Calculated properties

a-InGaZnO (In:Ga:Zn = 1:3:2), Ga atom (bonded to 4 O at 1.78 to 1.88 Å), undefected host, quenched structure no. 3 by r2SCAN (remark: such values missed their lab check; a learned potential made the glass) → ⁷¹Ga quadrupolar coupling constant C_Q -18.6 MHz, quadrupole asymmetry parameter η 0.84
cyclo[C(CH₂CH₃)(SiI₃)CHCHCHCH] ring adsorbed on Si-terminated IrSi(011) (b < a < c setting) by detailed balance with unit sticking on r2SCAN+rVV10//rev-vdW-DF2 (remark: the same calculation in rev-vdW-DF2 missed its lab check on binding energies) → log10 of the desorption rate constant in s⁻¹ at 200 °C -3.1, log10 of the desorption rate constant in s⁻¹ at 300 °C 1.0, log10 of the desorption rate constant in s⁻¹ at 400 °C 3.9
surface reaction Al(CH₃CH(CH₂)CH₃)Cl(ads) → AlCl(ads) + CH₃CH(CH₂)CH₃(ads) on Al-terminated γ-TiAl(110) by r2SCAN+rVV10//rev-vdW-DF2 (remark: this method puts whole depositions too far uphill; the slab's lower magnetic state isn't used) → reaction energy at infinite separation of the adsorbed species 0.43 eV
a free-standing (011) film of 5 cation layers cut from polar orthorhombic (Pca21) HfO2, polar axis c, bare by r2SCAN+rVV10 (remark: not checked against measurements) → ⟨dM–O⟩ for μ_2-O at the positive polar surface 2.00 Å, average Bader charge of O_2c on the P+ surface -1.28 e, ⟨dM–O⟩ for μ_3-O at the positive polar surface 2.14 Å, average Bader charge of O_3c on the P+ surface -1.32 e
pristine W(110), reaction C4H12NSi* + H2 → C4H13NSi + H* at a full inhibitor layer of bis(dimethylamino)dimethylsilane (bound by SiMe2(NMe2)2 → SiC4H12N* + C2H6N*; 1.3 per nm²), 1.48 nm² supercell, gas pressure 10 Pa by transition-state theory on rev-vdW-DF2//r2SCAN+rVV10 (remark: r2SCAN+rVV10 missed its lab check on layers' densities and losses; the adsorbed product is no minimum; the loss may only thin the layer; the products lie above the transition state; the saddle covers only an earlier part of the step; the saddle may be that of another motion) → log10 of the site-normalized net reaction rate in s⁻¹ at 150 °C, with competing channels neglected -9.6, log10 of the site-normalized net reaction rate in s⁻¹ at 250 °C, with competing channels neglected -4.2, log10 of the site-normalized net reaction rate in s⁻¹ at 350 °C, with competing channels neglected -1.9, log10 of the site-normalized net reaction rate in s⁻¹ at 450 °C, with competing channels neglected -0.4
β-Si₃N₄(0001), surface coverage 6.0 NH₂ nm⁻² and 6.0 NH nm⁻², reaction N-Si(SiCl3)Cl2* + NH3 → N-Si(SiCl3)Cl(NH2)* + HCl (co-reactant's ligand exchange; following N-H* + Si2Cl6 → N-Si(SiCl3)Cl2* + HCl; the grafted Si is bonded to one NH of the surface; SiCl3 = trichlorosilyl), surface cell area 1.50 nm² by RPBE//r2SCAN+rVV10 (remark: r2SCAN+rVV10 missed its lab check on barriers; the saddle may be that of another motion) → energy barrier measured from the adsorbed state 0.42 eV, transition-state energy relative to the separated reactants 0.54 eV, ΔE‡_rev (referenced to an intermediate) 0.10 eV, overall kinetic barrier for reaction and desorption (largest cumulative climb between any state and a later one) 0.62 eV
gas-phase reaction SiH2(NMe2)2 + HF → SiH2F(NMe2) + HNMe2 by transition-state theory on ωB97M(2)//PBE0-D3(BJ) (remark: not checked against measurements; the barrier from the reactants' complex may be much higher) → log10(k_obs/s⁻¹) under pseudo-first-order conditions, 100 Pa co-reactant, 200 °C 1.5, log10(k_obs/s⁻¹) under pseudo-first-order conditions, 100 Pa co-reactant, 300 °C 1.6, log10(k_obs/s⁻¹) under pseudo-first-order conditions, 100 Pa co-reactant, 400 °C 1.7
rutile (100) TiO₂/HfO₂ SL, layer thicknesses of 1 and 3 cation planes, stress-free P2 structure by PBEsol (remark: not checked against measurements) → wavenumber of the lowest-lying optic mode at the Brillouin-zone centre (24-atom cell, no LO–TO splitting) 74 cm^-1, highest optical phonon frequency at q = 0 (24-atom cell, no non-analytical correction) 807 cm^-1